tetradymite-type Sb<sub>2</sub>SeTe<sub>2</sub>, (0001) plane strained biaxially by +3% by r2SCAN+rVV10 -> strain energy 13.36 meV atom⁻¹, mean biaxial stress (tension positive) 2.239 GPa